First-principles data

ωB97M-V/SMD//B3LYP-D4 with no outer waters gives VOF4(OH)²⁻ (aq) (octahedral, S = 0) an intrinsic atomic orbital charge on V of 1.60 e, a mean intrinsic atomic orbital charge per F ligand of -0.66 e, an intrinsic atomic orbital charge on the oxo ligand of -0.51 e, an intrinsic atomic orbital charge on the hydroxide ligand of -0.43 e and an intrinsic atomic orbital charge on the most positive H of 0.386 e.
rev-vdW-DF2 on r2SCAN+rVV10 geometries gives one zinc adatom on free-standing graphene bearing a Stone-Wales defect (remark: the same calculation in r2SCAN+rVV10 missed its lab check) a binding energy (at its deepest site, against the free atom, positive if bound) of 0.17 eV, an energy relative to the free atom (at the transition state for passing through) of 5.79 eV, an energy relative to an adatom on the pristine sheet (at its deepest site) of -0.04 eV and an energy relative to an adatom on the pristine sheet (at the transition state for passing through) of 5.92 eV.
DFT-r2SCAN predicts that an O atom (bonded to 3 In; 2.79 Å from the defect) at interstitial H (charge -1; as H on metal; nearest metals Ga at 1.7 Å, In at 1.9 Å, In at 3.0 Å, Ga at 3.0 Å and In at 3.2 Å) in amorphous oxide with a metal composition of In:Ga:Zn = 2:1:2 (remark: such values missed their lab check; a learned potential made the glass; usually not the lowest form at this charge) has a quadrupole coupling C_Q of ¹⁷O of 3.63 MHz and a field-gradient asymmetry η of 0.79.
transition-state theory on rev-vdW-DF2//r2SCAN+rVV10 gives the reaction O-H* + MoCl5 → O-MoCl4* + HCl at a full inhibitor layer of (dimethylamino)trimethylsilane (bound by SiMe3(NMe2) + H* → SiC3H9* + C2H7N; 3.0 per nm²) on hydroxylated m-ZrO2(-111) surface (4.5 bridging OH/nm²) (supercell area 1.33 nm², p_gas = 10 Pa) (remark: not checked against measurements; a surface atom is drawn up, over an unknown barrier; from a constrained structure, not a true saddle; other bonds change too; with estimated vibrations) a log10 of the net rate per site in s⁻¹, ignoring competing reactions (250 °C) of -22.5, a log10 of the net rate per site in s⁻¹, ignoring competing reactions (400 °C) of -17.6 and a log10 of the net rate per site in s⁻¹, ignoring competing reactions (550 °C) of -14.4.
r2SCAN+rVV10//rev-vdW-DF2 gives the reaction Mo(cyclo[CCHCHCHCHCH])(C6H6)* → Mo(C6H6)* + cyclo[CCHCHCHCHCH]* on Si-terminated Mo3Si(110) (remark: this method puts whole depositions too far uphill) a reaction energy (each species adsorbed separately) of -0.62 eV.
rev-vdW-DF2 predicts that HCO on the Si-terminated PtSi(011) surface (axes b < a < c) has a shortest bond from adsorbate C to surface Si of 1.91 Å, a shortest bond from adsorbate C to surface Pt of 2.28 Å, a shortest bond from adsorbate O to surface Si of 1.71 Å, a C-H bond length within the adsorbate of 1.10 Å and a C-O bond length within the adsorbate of 1.40 Å.
DFT-HSE06 gives Hf-site Cu in ordered Hf0.5Zr0.5O2 in No. 7 (net magnetization 3 μB (q = +2), 4 μB (q = +1), metastable geometry for q = +2) (remark: the same atoms are lower as another defect; may be a broken-symmetry spin state; one charge is never the lowest (negative U); the spin is unsure; the host also self-traps holes; from an extrapolated curve; such barriers missed their lab check, and real ones can be far lower) a Marcus capture barrier (hole capture at charge +1) of 0.09 eV.
ωB97M-V//PBE0-D3(BJ) predicts that gaseous MoCl5(NMe3) has a ground-state spin multiplicity of 2.
DFT-HSE06 gives Co-doped polar orthorhombic HfO2 (Pca2₁) with Co on 6.25% of cation sites and charge-compensating vacancies on 3.12% of O sites (unstressed, disorder represented by a single Hf30Co2O62 quasirandom cell) (remark: not checked against measurements) a lattice constant a of 5.233 Å, a lattice constant b of 5.030 Å and a lattice constant c of 5.083 Å.
transition-state theory on r2SCAN+rVV10 (no better than guessing on published processes) gives the initial uptake of HfCl4 after the inhibitor acetic acid (100 Pa; a full layer wherever it stays) on bare Co(0001) surface relative to amorphous SiO2 with 4.1 OH nm⁻² (partial pressure of the precursor: 10 Pa) (remark: this method missed its lab check on sticking probabilities; first steps on ideal surfaces, not a film's selectivity; one patch of a glass that a learned potential made; the limits are for a further step that takes 1 s or no time; the slab has a lower form; this approach missed its lab check on selectivity; uptake on SiO2 may be too low) a lower limit of log10 of the uptake rate on Co(0001) over that on SiO2 (150 °C) of -3.2 and a upper limit of log10 of the uptake rate on Co(0001) over that on SiO2 (150 °C) of -0.7.
DFT-r2SCAN gives an In atom (with a share of the trapped electrons; neighbours O at 2.11, 2.18 and 2.29 Å; nearest metal Zn at 2.67 Å; 4.36 Å from the defect) at interstitial H (charge -1; as a hydroxyl; nearest metals Ga at 2.3 Å, In at 2.7 Å, In at 2.7 Å, Zn at 3.1 Å and In at 3.2 Å) in amorphous oxide with a metal composition of In:Ga:Zn = 3:1:2 (remark: such values missed their lab check, which had only other elements; a learned potential made the glass; metals trap two of the electrons, and in HSE06 such forms are almost never as stable as charge +1; includes a lasting rearrangement of the glass) a quadrupole coupling C_Q of ¹¹⁵In of -369 MHz and a field-gradient asymmetry η of 0.73.
HSE06 on r2SCAN+rVV10 geometries predicts that Ruddlesden-Popper Sr4Ti3O10 ((001) film at +0.5% biaxial strain, space group I4/mmm) (remark: not checked against measurements) has a calculated band gap of 3.39 eV.
DFT-PBEsol gives an anatase cell of 8 TiO2 units with 1 Lu and 1 Ta occupying Ti positions (relaxed to zero stress, lowest-energy configuration sampled, SG P2) (remark: not checked against measurements) a lowest zone-center optical phonon (24-atom cell, no LO-TO splitting) of 39 cm-1 and a highest zone-center optical phonon (24-atom cell, no LO-TO splitting) of 880 cm-1.
rev-vdW-DF2//r2SCAN+rVV10 gives an inhibitor layer of 1,3-dimethylimidazol-2-ylidene (bound by IMe + H* → C5H9N2*) on amorphous SiO2 with 4.1 OH per 100 Å² of surface (1.45 nm² supercell) (remark: r2SCAN+rVV10 missed its lab check on layers' densities and losses; one more molecule would fit; one patch of a glass that a learned potential made; the slab has a lower form) a reaction energy per added molecule (from 0 to 0.7 per nm²) of -2.24 eV and a reaction energy per added molecule (from 0.7 to 1.4 per nm²) of -1.55 eV.
r2SCAN-D4//ωB97X-D3(BJ) predicts that the gas-phase dissociative ionization e⁻ + FeCp(CO)2 → FeCp(CO)⁺ + CO + 2 e⁻ (remark: not checked against measurements; a ground state's spin is unsure) has a thermochemical threshold energy at 0 K of 9.38 eV.
r2SCAN ΔSCF on r2SCAN+rVV10 geometries gives a surface Mo atom (bonded to 10 Mo, and to Mo of the adsorbate; 0.1 Å below the adsorbate-free surface's top heavy atom; one of 2 alike) beside the adsorbed product of the step MoCl3* → MoCl2* + Cl* (earlier: MoCl5 dissociates at its bond to Cl, then the fragment gives Cl to the face) on bare Mo(110) (coverage 0.89 per nm²) (remark: its lab check passed, but had no case like this; the product may have lower forms) a core-level Mo 3d5/2 binding energy (from the Fermi level, calibrated to one measured line) of 227.44 eV, a core-level Mo 3d5/2 binding-energy shift (relative to the substrate's own line) of -0.45 eV, an initial-state part of the Mo 3d5/2 shift (relative to the substrate's own line) of -0.52 eV and a final-state (screening) part of the Mo 3d5/2 shift (relative to the substrate's own line) of 0.07 eV.
DFT-r2SCAN predicts that the P21/c monoclinic phase of HfO2 with Ti dopants occupying 25% of cation sites (unstressed, disorder represented by a single Hf24Ti8O64 quasirandom cell) (remark: not checked against measurements) has a calculated band gap (counting any defect levels) of 3.11 eV.
ωB97M-V//ωB97X-D3(BJ) predicts that the gas-phase dissociation SnMe(NH2)⁻ → SnMe⁻ + NH2 (remark: not checked against measurements) has a dissociation energy at 0 K of 2.73 eV.
ωB97M-V/SMD//B3LYP-D4 predicts that the aqueous-phase reaction between Br2 and In(OH)2(AsH2)(H2O) forming AsH2Br and InBr(OH)2(H2O) (undissociated solutes at 1 mol L⁻¹ in pure water, no explicit solvent molecules) (remark: checked against only a few measurements) has a Gibbs energy of reaction at 25 °C of -207.6 kJ/mol and an electronic energy of reaction of -205.4 kJ/mol.
rev-vdW-DF2//r2SCAN+rVV10 predicts that the reaction [C2H3O2]* + MoO2Cl2 → Cl* + [C2H3O2]MoO2Cl* at a full inhibitor layer of acetic acid (bound by AcOH → C2H3O2* + ½ H2; 6.8 per nm²), less one molecule per cell, on bare Co(0001) (1.47 nm² cell) (remark: not checked against measurements; a lower path may exist; the top may be a constrained point on the way into the layer) has a transition-state energy (relative to the separated reactants) of -0.67 eV.
PBE0-D3(BJ)//ωB97X-D3(BJ) predicts that dissociative electron ionisation of an isolated MoSCl molecule into MoS⁺, atomic chlorine and 2 outgoing electrons (remark: not checked against measurements) has a thermochemical threshold energy at 0 K of 11.81 eV.
one-shot HSE06 on r2SCAN+rVV10 orbitals and geometries gives a free-standing (110) film of 8 cation layers cut from cubic (Fm-3m) HfO2 (bare) (remark: not checked against measurements; the film left that phase as it relaxed, and what it became depends on the search) an excess energy per surface area (mean of both faces, relative to the crystal) of 1.191 J/m² and an energy relative to the bulk monoclinic (P21/c) phase of 572.0 meV per cation.
r2SCAN+rVV10 gives wurtzite GaN with Lu on 8.33% of the cation sites ((0001) film at 0% biaxial strain, one quasi-random Ga44Lu4N48 cell) (remark: not checked against measurements) a lattice constant a of 3.221 Å and a lattice constant c of 5.204 Å.
harmonic transition-state theory on r2SCAN+rVV10//rev-vdW-DF2 predicts that the conversion of adsorbed CHCHCHO and adsorbed oxygen into adsorbed CCHCHO and adsorbed OH on Cu(111) (remark: the same calculation in rev-vdW-DF2 missed its lab check on barriers) has a log10 of the forward rate constant in s⁻¹ (200 °C, per site at unit coverages) of 3.9, a log10 of the forward rate constant in s⁻¹ (300 °C, per site at unit coverages) of 5.6, a log10 of the forward rate constant in s⁻¹ (400 °C, per site at unit coverages) of 6.7 and a log10 of the backward rate constant in s⁻¹ (300 °C, per site at unit coverages) of 3.4.